Calculated properties

Task: estimate the GGA-PBEsol result for Ga2AlAsTe3 (Cm).
Answer: minimum optical phonon frequency ω_min at the Γ point (imaginary modes negative) 29.25 cm-1

Task: estimate the SevenNet-0 (machine-learned potential) result for LaO3 (Cmcm).
Answer: minimum optical phonon frequency ω_min at the Γ point (imaginary modes negative) 85.62 cm-1

Q: What does GGA-PBEsol give for CoAu8 (I4/mmm) (remark: not the ground state)?
A: The minimum optical phonon frequency ω_min at the Γ point (imaginary modes negative) is 57.48 cm-1.

Task: estimate the GGA-PBEsol result for SrCo2Sb2 (I4/mmm).
Answer: minimum optical phonon frequency ω_min at the Γ point (imaginary modes negative) 64.74 cm-1

Task: estimate the GGA-PBEsol result for Sr2In3 (Fdd2).
Answer: minimum optical phonon frequency ω_min at the Γ point (imaginary modes negative) 49.69 cm-1

Q: What does GGA-PBEsol give for CoPdNi5 (R3m)?
A: The minimum optical phonon frequency ω_min at the Γ point (imaginary modes negative) is 60.46 cm-1.

Q: What does PET-MAD-S 1.6 (machine-learned potential) give for ScNbGe (I4/mmm)?
A: The minimum optical phonon frequency ω_min at the Γ point (imaginary modes negative) is 113.9 cm-1.

Task: estimate the GGA-PBEsol result for ZrInTe (I4/mmm).
Answer: minimum optical phonon frequency ω_min at the Γ point (imaginary modes negative) 82.68 cm-1

Q: What does PET-OMAD-S (machine-learned potential) give for KNaGe2As2 (P3m1)?
A: The minimum optical phonon frequency ω_min at the Γ point (imaginary modes negative) is 42.61 cm-1.

Q: What does rVV10 give for Hf2NbTe6 (C2/m)?
A: The minimum optical phonon frequency ω_min at the Γ point (imaginary modes negative) is 45.57 cm-1.

Q: What does GGA-PBEsol give for La2PtSi2 (C2/m)?
A: The minimum optical phonon frequency ω_min at the Γ point (imaginary modes negative) is 49.03 cm-1.

Task: estimate the GGA-PBEsol result for La4PdZn (P4/mcc).
Answer: minimum optical phonon frequency ω_min at the Γ point (imaginary modes negative) 31.08 cm-1